compound, space group, system, theory, remark, isotropic ⁸⁹Y hyperfine coupling a [MHz], axial ⁸⁹Y hyperfine coupling b (A∥ = a + 2b) [MHz]
HfO2, Pca21, "Ta on Hf's site next to Y on Hf's site, charge -1, spin 1/2, about C1 symmetry, nucleus: Y with 7 O at 2.19 to 2.35 Å, part of the defect, 3.7 Å from the atom with the most spin", DD-PBE0 on HSE06 geometries, hardly checked against measurements for such a metal; the electron may be partly the host's own; the isotropic part lacks core polarization, -0.19, -0.09
cubic yttrium oxide, Ia-3, "pair made of a substitutional nitrogen impurity at the oxygen site and a substitutional aluminum impurity at the yttrium site (NO–AlY), charge +2, spin 1/2, on the Y site with 6 O at a mean 2.28 Å, about C1 symmetry, nucleus: Y with 6 O at 2.19 to 2.44 Å, 3.35 Å from the atom with the most spin", r²SCAN on HSE06 geometries, the isotropic part lacks core polarization, -6.96, -0.95